{"formula": "polar orthorhombic (Pca2_1) Hf0.5Zr0.5O2, Gd on 3.12% of cation sites, Sc on 3.12% of cation sites, compensating O vacancies on 1.56% of O sites", "case": "σ = 0, Hf15Zr15GdScO63 SQS (one configuration), homogeneous P reversal through P4_2/nmc", "xc": "DFT-r2SCAN", "remark": "not checked against measurements", "energy barrier to polarisation reversal, ΔEb [meV per formula unit]": 41.6, "reaction energy of polarization switching, E_final − E_initial, without dopant rearrangement [meV per formula unit]": 12.4, "switched charge density along c divided by two (Ps) [μC cm⁻²]": 46.8}
{"formula": "vacancy-compensated Mg-doped Pca2₁ HfO2, Mg on 3.12% of cation sites and vacancies on 1.56% of O sites", "case": "(001) film, εxx = εyy = -3%, single SQS cell (Hf31MgO63), lowest unconstrained switching pathway found, 32 f.u. switched", "xc": "DFT-PBEsol", "remark": "not checked against measurements; the path passes a structure below both polar states", "energy barrier to polarisation reversal, ΔEb [meV per formula unit]": 25.6}
{"formula": "La/Ta co-substituted Pca2₁ Hf0.5Zr0.5O2 (La on 12.5% of cation sites, Ta on 12.5% of cation sites)", "case": "σ = 0, Hf12Zr12La4Ta4O64 SQS (one configuration), homogeneous P reversal through P4_2/nmc", "xc": "DFT (LDA)", "remark": "not checked against measurements; the polar phase is strongly distorted", "energy barrier to polarisation reversal, ΔEb [meV per formula unit]": 19.2, "reaction energy of polarization switching, E_final − E_initial, without dopant rearrangement [meV per formula unit]": -10.6, "switched charge density along c divided by two (Ps) [μC cm⁻²]": 46.7}
{"formula": "polar orthorhombic (Pca21) HfO2 with Y on 6.25% of the cation sites, Ce on 3.12% of the cation sites and compensating vacancies on 1.56% of the O sites", "case": "stress-free, one quasi-random Hf29Y2CeO63 cell, uniform polarization reversal with oxygen crossing the cation planes, through Pbcm", "xc": "DFT-PBEsol", "remark": "not checked against measurements", "energy barrier to polarisation reversal, ΔEb [meV per formula unit]": 162.0, "reaction energy of polarization switching, E_final − E_initial, without dopant rearrangement [meV per formula unit]": 13.7, "switched charge density along c divided by two (Ps) [μC cm⁻²]": 68.6}
{"formula": "wurtzite GaN with Mg on 4.17% of the cation sites and O on 4.17% of the anion sites", "case": "zero external stress, single Ga46Mg2N46O2 SQS cell, concerted ferroelectric switching via layered hexagonal geometry", "xc": "HSE06 on r2SCAN+rVV10 geometries", "remark": "not checked against measurements", "energy barrier to polarisation reversal, ΔEb [meV per formula unit]": 447.0}
{"formula": "polar orthorhombic (Pca21) HfO2 with uncompensated vacancies on 6.25% of the O sites", "case": "stress-free, Hf32O60 cell, lowest unconstrained path found for polarization reversal in 32 formula units", "xc": "HSE06 on r2SCAN+rVV10 geometries", "remark": "not checked against measurements; may be too low; a path that begins at a vacancy wasn't tried", "energy barrier to polarisation reversal, ΔEb [meV per formula unit]": 62.9}
{"formula": "o-Hf0.5Zr0.5O2 (Pca2₁, polar)", "case": "(001) film, εxx = εyy = -1%, single SQS cell (Hf16Zr16O64), lowest unconstrained switching pathway found, 32 f.u. switched", "xc": "DFT (LDA)", "remark": "not checked against measurements", "energy barrier to polarisation reversal, ΔEb [meV per formula unit]": 33.4}
{"formula": "polar orthorhombic (Pca21) ZrO2 with Ti on 6.25% of the cation sites", "case": "(111) film, -3% biaxial strain, Zr30Ti2O64 SQS cell, homogeneous polarization switching via the tetragonal phase", "xc": "DFT (LDA)", "remark": "not checked against measurements", "energy barrier to polarisation reversal, ΔEb [meV per formula unit]": 24.7, "reaction energy of polarization switching, E_final − E_initial, without dopant rearrangement [meV per formula unit]": -3.1, "switched charge density along c divided by two (Ps) [μC cm⁻²]": 62.9}
{"formula": "vacancy-compensated Al-doped Pca2₁ Hf0.5Zr0.5O2, Al on 6.25% of cation sites and vacancies on 1.56% of O sites", "case": "no applied stress, one quasirandom Hf15Zr15Al2O63 supercell, single-domain homogeneous reversal, Pbcm-mediated, O crossing from one side of the cation planes to the other", "xc": "DFT-PBEsol", "remark": "not checked against measurements", "energy barrier to polarisation reversal, ΔEb [meV per formula unit]": 140.3, "reaction energy of polarization switching, E_final − E_initial, without dopant rearrangement [meV per formula unit]": 10.9, "switched charge density along c divided by two (Ps) [μC cm⁻²]": 71.6}
{"formula": "polar orthorhombic (Pca21) Hf0.5Zr0.5O2 with Si on 6.25% of the cation sites", "case": "σ = 0, one Hf15Zr15Si2O64 SQS supercell, coherent polarization reversal with polar/spacer layer exchange", "xc": "r2SCAN+rVV10", "remark": "not checked against measurements; another path to the same state is lower", "energy barrier to polarisation reversal, ΔEb [meV per formula unit]": 44.7}
{"formula": "wz-Al0.75Sc0.25N with a cation-site La concentration of 8.33%", "case": "σ = 0, Al32Sc12La4N48 SQS (one configuration), lowest path found for P reversal of 48 f.u., no constraint on the path", "xc": "DFT-PBEsol", "remark": "not checked against measurements", "energy barrier to polarisation reversal, ΔEb [meV per formula unit]": 56.6}
{"formula": "ZrO2 with niobium on 12.5% of its cation sites and charge-compensating vacancies on 3.12% of its cation sites, in the polar orthorhombic Pca2_1 phase", "case": "no applied stress, one quasirandom Zr27Nb4O64 supercell, single-domain homogeneous reversal, Pbcm-mediated, O crossing from one side of the cation planes to the other", "xc": "DFT (LDA)", "remark": "not checked against measurements", "energy barrier to polarisation reversal, ΔEb [meV per formula unit]": 133.0, "reaction energy of polarization switching, E_final − E_initial, without dopant rearrangement [meV per formula unit]": 1.6, "switched charge density along c divided by two (Ps) [μC cm⁻²]": 65.5}
{"formula": "wz-ZnO with a cation-site Mg concentration of 16.7%", "case": "(0001) film, εxx = εyy = -3%, single SQS cell (Zn40Mg8O48), lowest unconstrained switching pathway found, 48 f.u. switched", "xc": "DFT-r2SCAN", "remark": "not checked against measurements", "energy barrier to polarisation reversal, ΔEb [meV per formula unit]": 67.8}
{"formula": "polar orthorhombic (Pca21) ZrO2 with La on 6.25% of the cation sites and compensating vacancies on 1.56% of the O sites, with the dopants filling adjacent cation planes in turn, normal to the polar phase's c axis", "case": "stress-free, Zr30La2O63 cell, uniform polarization reversal with the polar and spacer layers swapping roles", "xc": "DFT (LDA)", "remark": "not checked against measurements", "energy barrier to polarisation reversal, ΔEb [meV per formula unit]": 37.2, "reaction energy of polarization switching, E_final − E_initial, without dopant rearrangement [meV per formula unit]": 14.2, "switched charge density along c divided by two (Ps) [μC cm⁻²]": 52.1}
{"formula": "(Mg, Hf)-codoped w-GaN with Mg on 16.7% and Hf on 16.7% of cation sites", "case": "σ = 0, Ga32Mg8Hf8N48 SQS (one configuration), lowest path found for P reversal of 48 f.u., no constraint on the path", "xc": "HSE06 on r2SCAN+rVV10 geometries", "remark": "not checked against measurements", "energy barrier to polarisation reversal, ΔEb [meV per formula unit]": 80.6}
{"formula": "(Mg, Nb)-codoped w-GaN with Mg on 16.7% and Nb on 8.33% of cation sites", "case": "zero external stress, single Ga36Mg8Nb4N48 SQS cell, concerted ferroelectric switching via layered hexagonal geometry", "xc": "DFT-PBEsol", "remark": "not checked against measurements", "energy barrier to polarisation reversal, ΔEb [meV per formula unit]": 296.7, "reaction energy of polarization switching, E_final − E_initial, without dopant rearrangement [meV per formula unit]": 4.5, "switched charge density along c divided by two (Ps) [μC cm⁻²]": 128.6}
{"formula": "vacancy-compensated Gd-doped Pca2₁ Hf0.5Zr0.5O2, Gd on 6.25% of cation sites and vacancies on 1.56% of O sites", "case": "σ = 0, Hf15Zr15Gd2O63 SQS (one configuration), homogeneous P reversal through P4_2/nmc", "xc": "DFT-r2SCAN", "remark": "not checked against measurements; the tetragonal structure is distorted", "energy barrier to polarisation reversal, ΔEb [meV per formula unit]": 50.1, "reaction energy of polarization switching, E_final − E_initial, without dopant rearrangement [meV per formula unit]": 21.4, "switched charge density along c divided by two (Ps) [μC cm⁻²]": 46.9}
{"formula": "vacancy-compensated Sr-doped Pca2₁ ZrO2, Sr on 3.12% of cation sites and vacancies on 1.56% of O sites", "case": "(001) film, εxx = εyy = +3%, single SQS cell (Zr31SrO63), lowest unconstrained switching pathway found, 32 f.u. switched", "xc": "DFT-PBEsol", "remark": "not checked against measurements; the path passes a structure below both polar states; its saddle is one of uniform reversal", "energy barrier to polarisation reversal, ΔEb [meV per formula unit]": 9.3}
{"formula": "vacancy-compensated Be-doped Pca2₁ HfO2, Be on 6.25% of cation sites and vacancies on 3.12% of O sites", "case": "σ = 0, Hf30Be2O62 SQS (one configuration), homogeneous P reversal through P4_2/nmc", "xc": "DFT-r2SCAN", "remark": "not checked against measurements; the tetragonal structure is distorted", "energy barrier to polarisation reversal, ΔEb [meV per formula unit]": 54.3, "reaction energy of polarization switching, E_final − E_initial, without dopant rearrangement [meV per formula unit]": 30.3, "switched charge density along c divided by two (Ps) [μC cm⁻²]": 42.7}
{"formula": "wurtzite GaN with Zn on 12.5% of the cation sites and Hf on 12.5% of the cation sites", "case": "stress-free, one quasi-random Ga36Zn6Hf6N48 cell, uniform polarization reversal through the layered hexagonal structure", "xc": "r2SCAN+rVV10", "remark": "not checked against measurements", "energy barrier to polarisation reversal, ΔEb [meV per formula unit]": 313.2, "reaction energy of polarization switching, E_final − E_initial, without dopant rearrangement [meV per formula unit]": -3.5, "switched charge density along c divided by two (Ps) [μC cm⁻²]": 124.9}
{"formula": "Y/Ta co-substituted Pca2₁ ZrO2 (Y on 6.25% of cation sites, Ta on 6.25% of cation sites)", "case": "(001) film, 0% biaxial strain, Zr28Y2Ta2O64 SQS cell, homogeneous polarization switching via the tetragonal phase", "xc": "DFT-r2SCAN", "remark": "not checked against measurements; probably an upper bound", "energy barrier to polarisation reversal, ΔEb [meV per formula unit]": 39.5}
{"formula": "wz-GaN with a cation-site Lu concentration of 8.33%", "case": "(0001) film, εxx = εyy = -2%, single SQS cell (Ga44Lu4N48), lowest unconstrained switching pathway found, 48 f.u. switched", "xc": "DFT (LDA)", "remark": "not checked against measurements", "energy barrier to polarisation reversal, ΔEb [meV per formula unit]": 117.3}
{"formula": "polar orthorhombic (Pca2_1) ZrO2, Gd on 6.25% of cation sites, Ti on 3.12% of cation sites, compensating O vacancies on 1.56% of O sites", "case": "no applied stress, one quasirandom Zr29Gd2TiO63 supercell, single-domain homogeneous reversal, Pbcm-mediated, O crossing from one side of the cation planes to the other", "xc": "r2SCAN+rVV10", "remark": "not checked against measurements", "energy barrier to polarisation reversal, ΔEb [meV per formula unit]": 121.2, "reaction energy of polarization switching, E_final − E_initial, without dopant rearrangement [meV per formula unit]": 7.0, "switched charge density along c divided by two (Ps) [μC cm⁻²]": 67.1}
{"formula": "polar orthorhombic (Pca21) HfO2 with Ti on 6.25% of the cation sites", "case": "(111) film at +3% biaxial strain, one quasi-random Hf30Ti2O64 cell, uniform polarization reversal with oxygen crossing the cation planes, through Pbcm", "xc": "r2SCAN+rVV10", "remark": "not checked against measurements", "energy barrier to polarisation reversal, ΔEb [meV per formula unit]": 189.5, "reaction energy of polarization switching, E_final − E_initial, without dopant rearrangement [meV per formula unit]": 6.9, "switched charge density along c divided by two (Ps) [μC cm⁻²]": 79.9, "out-of-plane component of the spontaneous polarization (Ps) [μC cm⁻²]": 45.2}